Simulation summary

compound & symmetry & theory & frequency of the most intense IR-active phonon [cm-1] & intensity of the strongest IR band [km/mol] & total intensity of the IR-active modes [km/mol] & maximum polar-mode LO frequency ωLO [cm-1] \\
\hline
VO2F & Pnma & r2SCAN+rVV10 and r2SCAN & 488 & 2040 & 3757 & 1115 \\
CaInF5 & C2/c & r²SCAN & 530 & 453 & 1756 & 627 \\
ZnIn2GeN4 & I-42m & r²SCAN & 529 & 2631 & 7655 & 715 \\
AlAsSe3 & C2/m & r2SCAN+rVV10 and r2SCAN & 273 & 499 & 1216 & 407 \\
Na2MnP2O7 & P-1 & r2SCAN+U and HSE06 & 1145 & 1555 & 7043 & 1245 \\
Ca2ZrTiO6 & P21/c & r²SCAN & 184 & 2819 & 15718 & 746 \\
ZnSc2F8 & C2/m & r²SCAN & 368 & 904 & 4142 & 705 \\
MgZnCoF6 & P-31c & r2SCAN+U and HSE06 & 395 & 776 & 2163 & 547 \\